Computed values

HfTi3O8 [P2/c], (11-3) facet; r²SCAN; γ_surf: 1.10 J m⁻²